First-principles data

Formula  System  Method  Remark  Result
an isolated pair of neutral Co and Tc atoms  lowest electronic state found, head-on collision, by centre-of-mass energy  scalar-relativistic r2SCAN  not checked against measurements  minimum approach distance at an energy of 300 eV 0.799 Å; minimum approach distance at an energy of 1000 eV 0.600 Å; minimum approach distance at an energy of 3000 eV 0.4226 Å
an isolated pair of neutral Si and Pb atoms  lowest electronic state found, head-on collision, by centre-of-mass energy  scalar-relativistic ωB97M-V  not checked against measurements; lacks spin-orbit coupling, which matters here  minimum approach distance at an energy of 1 eV 1.902 Å; minimum approach distance at an energy of 3 eV 1.793 Å; minimum approach distance at an energy of 10 eV 1.593 Å; minimum approach distance at an energy of 30 eV 1.354 Å; minimum approach distance at an energy of 100 eV 1.072 Å